Simulation summary

formula	space group	functional	width of hyperbolic range [eV]	mean interband ε2 from 800 to 2500 nm
Ca2Cu3ZnGe4	P-4m2, #115	r²SCAN	0.00	26
Sc5RuRh4	P4/mmm, #123	r²SCAN	0.00	45
Ca2Mg3Zn4	Cmce, #64	r²SCAN	0.00	48
ThGaAl	P-6m2, #187	r²SCAN	0.00	40